Calculated properties

formula, space group, case, theory, remark, result
OSG (SiCOH) with a Si-CH₂-Si to Si-O-Si ratio of 1:3 (Si₃₂C₁₆O₄₈H₃₂ cell), -, "reaction Si-O + H2S → Si-SH + H-O of one molecule with one Si-O bond, single typical site: bond length 1.62 Å, Si under attack with 4 O neighbors, departing O with 2 Si neighbors and a bond angle of 136°", rev-vdW-DF2 on r²SCAN+rVV10 geometries, not checked against measurements; the glass is a bond-switching model, energy of the molecular precursor state relative to the gas-phase molecule plus the empty glass 0.43 eV
amorphous In-Zn oxide (In:Zn = 1:5), -, "O atom (bonded to 1 In and 3 Zn; 3.81 Å from the defect) at interstitial H (charge -1; as H on metal; nearest metals Zn at 1.6 Å, Zn at 1.6 Å, Zn at 2.6 Å, Zn at 2.7 Å and Zn at 2.9 Å)", LAK on r²SCAN geometries, such values missed their lab check; a learned potential made the glass; the structure isn't a minimum in HSE06; usually not the lowest form at this charge; includes a lasting rearrangement of the glass, oxygen-17 quadrupolar coupling C_Q -1.54 MHz
clean GaN(10-10), -, "reaction PH3(g) → PH2* + H* (dissociative adsorption; PH2 goes to the Ga atom and H to the N atom) at two top atoms that face each other across a trough (bare Ga and bare N), 1.32 nm² cell", r²SCAN+rVV10, -, "zero-point energy correction to the activation energy from the adsorbed state -0.09 eV; ZPE correction to the transition state energy, referenced to the separated reactants 0.01 eV; ZPE correction to the adsorption energy of the unreacted adsorbed state 0.09 eV; zero-point vibrational contribution to the energy of reaction, with the separated reactants as the zero of energy and the product as the final state 0.13 eV"
alpha-aluminium oxide, -, "complex of Cl replacing O and Si replacing Al, charge +1, spin 1/2, about C1 symmetry, nucleus: O with 1 Si at 1.72 Å and 3 Al at 1.89 to 2.15 Å, 1.72 Å from the atom with the most spin", HSE, "this charge is never the stable one; the sign means little, as η is near 1", ¹⁷O quadrupole coupling constant -3.02 MHz; EFG asymmetry parameter η 0.90
ordered Hf₀.₅Zr₀.₅O₂, Pc, "interstitial O, spin-polarized, total moment 0 μB at charge state +2 and 1 μB at charge state +1, not the lowest-energy structure but a metastable one at charge state +2", r²SCAN, one charge is never the lowest (negative U); one charge would lose its carrier to a band, mass-weighted atomic displacement between the relaxed +2 and +1 charge states 5.15 amu^½ Å; maximum displacement of any atom between the q = +2 and q = +1 geometries 0.66 Å
a-As₂Se₃, -, "reaction As-Se + HCl → As-Cl + H-Se of one molecule with one As-Se bond, at one As–Se–As bridge of 88° chosen for a low-energy transition state and product, scissile bond 2.43 Å, 3 Se around the attacked As, 2 As around the leaving Se", rev-vdW-DF2 on r²SCAN+rVV10 geometries, the same calculation in r2SCAN+rVV10 missed its lab check on reaction energies; a learned potential made the glass, "energy change on reaction, starting from the free gas and the gas-free glass (negative when favoured) -0.32 eV"
m-HfO₂(-111) fluorinated to 18.3 F atoms/nm², -, "one impact of a neutral 25 eV Ar atom, impact at θ_i = 30°, aimed 1.02 Å off F lying 1.2 Å above the top and 1.97 Å off F lying 1.0 Å above the top, slab held at 0 K, depths counted downward from the highest host atom, negative above it", r²SCAN molecular dynamics, "the total energy wasn't well conserved; one trajectory, not a mean", PE gain (t = 33.1 fs) 5.69 eV; PE gain (t = 43.4 fs) 11.05 eV; PE gain (t = 79.5 fs) 9.41 eV; PE gain (t = 95.4 fs) 11.88 eV; PE gain (t = 112 fs) 14.57 eV; PE gain (t = 145.5 fs) 12.29 eV
"Ti(CH₃)Cl₃ + SiF₂ → Ti(SiF₂CH₃)Cl₃ (insertion, gas phase)", -, -, CCSD(T)//ωB97X-D3(BJ), the same calculation in ωB97M-V missed its lab check on transition metals' reaction enthalpies, ΔH_rxn at 298 K -132.9 kJ mol⁻¹
"Ir(111)-(2×2)-O (θ = 1/4, fcc sites)", -, "F atom (bonded to S; F-S 1.65 Å; one of 2 alike) of intact adsorbed SF4, adsorbed at a surface density of 0.98 × 10¹⁴ per cm²", r²SCAN+rVV10, "at best metastable, as a reacted form is lower", vertical position with respect to the top non-H surface atom prior to adsorption 1.5 Å
reaction MoO2(acac)2* → MoO2(CH3C(O)CHC(CH2)O)(acac)* + H* on Mo(321) precovered with 5.4 CO per nm², -, "1.67 nm² cell, acac: acetylacetonate", harmonic transition-state theory on RPBE//rev-vdW-DF2, "the surface itself rearranges; the layer rearranges into a higher form than its reference, and a lower one may exist; may be too fast, as any rise to the separated fragments isn't counted", "base-10 logarithm of the forward reaction rate constant in s⁻¹ at 200 °C 1.7; base-10 logarithm of the forward reaction rate constant in s⁻¹ at 300 °C 3.7; base-10 logarithm of the forward reaction rate constant in s⁻¹ at 400 °C 5.1; common logarithm of the reaction probability per surface collision from the gas phase at 300 °C, layer blocking not included -8.2"
TMS-functionalized α-cristobalite SiO₂(101) with 2.4 O-TMS and 2.4 OH per nm², -, "O atom (in O2S; bonded to S) of reacted SO2 (turned into CH3O2S (with CH3 from the slab, on Si)), adsorbed at a surface density of 0.61 × 10¹⁴ per cm²", r²SCAN ΔSCF on r²SCAN+rVV10 geometries, "its lab check passed, but had no case like this; one of several forms of this termination; other products may be lower", BE(O 1s) relative to E_vac of the surface prior to adsorption (single-line experimental calibration) 536.05 eV; oxygen 1s core-electron binding energy shift (ΔCEBE) from the same level in the substrate -1.21 eV; initial-state O 1s chemical shift referenced to the substrate signal -0.96 eV; core-hole screening contribution to the O 1s BE shift relative to the substrate signal -0.25 eV
Sr_i in amorphous AlN, -, "charge state 0, ground-state site in each structural model, averaged over models", PBEsol on r²SCAN geometries, not checked against measurements; a learned potential made the glass; charge or spin leaves the guest in some cells; the glass settled further in some cells, solution energy relative to bulk Sr 0.69 eV; incorporation energy relative to an isolated Sr atom -1.13 eV
amorphous ternary oxide containing indium and gallium in a mole ratio of 2 to 1, -, "Ga atom (bonded to 5 O; 3.99 Å from the defect) at interstitial H (charge +1; as a hydroxyl; nearest metals In at 2.6 Å, In at 2.6 Å, In at 2.8 Å, Ga at 2.8 Å and Ga at 3.0 Å)", r²SCAN, "such values missed their lab check; a learned potential made the glass; the sign means little, as η is near 1", C_Q(⁷¹Ga) 11.7 MHz; EFG asymmetry parameter η 0.96
"amorphous multicomponent oxide with In, Ga and Zn cations in a mole ratio of 2:1:1", -, "In atom (bonded to 6 O at 2.11 to 2.23 Å), pristine, quenched model 8", r²SCAN, "such values missed their lab check, which had only other elements; a learned potential made the glass; the sign means little, as η is near 1", ¹¹⁵In quadrupolar coupling constant C_Q -149 MHz; EFG asymmetry parameter η 0.94
Rh in place of one Si atom 4.5 Å below the Mo/Si-terminated tetragonal MoSi2(110) surface, -, -, rev-vdW-DF2, this method missed its lab check on pure metals, Rh_Si defect formation energy with chemical potentials from solid Rh and solid Si 2.46 eV
bare wz-ZnO(10-10), -, "ligand transfer O* + POCl3 → O-POCl2* + Cl*, which hands Cl to a top Zn atom (originally bonded to 3 O), surface unit cell of 1.34 nm²", r²SCAN+rVV10, -, bond length of the newly formed Cl–Zn bond in the product state 2.26 Å; bond length of the newly formed P–O bond in the product state 1.53 Å